Simulation summary

Compound & Case & Theory & Remark & Result \\
\hline
wurtzite-structure Al₀.₆₇Sc₀.₃₃N with 16.7% of its cation sites occupied by Ga & (0001) film, -1% biaxial strain, Al₂₄Sc₁₆Ga₈N₄₈ SQS cell, homogeneous polarization switching via the h-BN-like structure & HSE06 on r2SCAN+rVV10 geometries & not checked against measurements & barrier height for polarization switching 335.2 meV per formula unit \\
Lu- and Ta-codoped o-Hf₀.₅Zr₀.₅O₂ (Pca2₁), Lu at 3.12% and Ta at 3.12% of the cation sublattice & stress-free, single Hf₁₅Zr₁₅LuTaO₆₄ special quasirandom structure, collective polarization reversal through the nonpolar tetragonal intermediate & LDA & not checked against measurements & barrier height for polarization switching 55.0 meV per formula unit; ΔE between final and initial polarization states, E_final − E_initial, with dopants kept on their original sites -0.6 meV per formula unit; c-axis spontaneous polarization, half the polarization change on switching 56.6 μC cm⁻² \\
polar o-ZrO₂ with 3.12% of the cations replaced by Ba and 1.56% of the O sites left vacant as compensation & (001) epitaxial film, biaxial strain of 0%, alloy modelled by one Zr₃₁BaO₆₃ SQS, spatially uniform switching where the spacer layers turn polar and the polar layers turn into spacers & r2SCAN+rVV10 & not checked against measurements & barrier height for polarization switching 55.3 meV per formula unit; ΔE between final and initial polarization states, E_final − E_initial, with dopants kept on their original sites 29.2 meV per formula unit; c-axis spontaneous polarization, half the polarization change on switching 48.7 μC cm⁻² \\
polar o-HfO₂ with 3.12% of the cations replaced by Sr and 1.56% of the O sites left vacant as compensation & (001) layer under equibiaxial strain of -3%, one Hf₃₁SrO₆₃ special quasi-random cell, domain-wall-free polarization reversal through the tetragonal phase & r2SCAN+rVV10 & not checked against measurements & barrier height for polarization switching 74.8 meV per formula unit; ΔE between final and initial polarization states, E_final − E_initial, with dopants kept on their original sites 42.9 meV per formula unit; c-axis spontaneous polarization, half the polarization change on switching 56.8 μC cm⁻² \\
polar orthorhombic (Pca21) ZrO2 with Gd on 6.25% of the cation sites and Ta on 6.25% of the cation sites & stress-free, one quasi-random Zr28Gd2Ta2O64 cell, uniform polarization reversal with the polar and spacer layers swapping roles & HSE06 on r2SCAN+rVV10 geometries & not checked against measurements & barrier height for polarization switching 32.4 meV per formula unit \\
polar o-ZrO₂ with 6.25% of the cations replaced by Be and 3.12% of the O sites left vacant as compensation & 0 GPa, one Zr₃₀Be₂O₆₂ quasirandom supercell, lowest of the unconstrained ferroelectric switching paths found, 32 formula units & LDA & not checked against measurements & barrier height for polarization switching 50.8 meV per formula unit \\
Al₀.₈₃Sc₀.₁₇N (wurtzite, compensated vacancies, cation sites 2.08% vacant, N sites 2.08% vacant) & zero stress, single Al₃₉Sc₈N₄₇ SQS, homogeneous polarization switching via the nonpolar h-BN-like phase & r2SCAN+rVV10 & not checked against measurements & barrier height for polarization switching 117.0 meV per formula unit; ΔE between final and initial polarization states, E_final − E_initial, with dopants kept on their original sites 2.7 meV per formula unit \\
Pca2_1 Hf₀.₅Zr₀.₅O₂:Si with 6.25% Si on the cation sublattice and 3.12% uncompensated O vacancies on the O sublattice & stress-free, single Hf₁₅Zr₁₅Si₂O₆₂ special quasirandom structure, collective polarization reversal through the nonpolar tetragonal intermediate & LDA & not checked against measurements; the polar phase is strongly distorted & barrier height for polarization switching 56.8 meV per formula unit; ΔE between final and initial polarization states, E_final − E_initial, with dopants kept on their original sites 55.1 meV per formula unit; c-axis spontaneous polarization, half the polarization change on switching 43.1 μC cm⁻² \\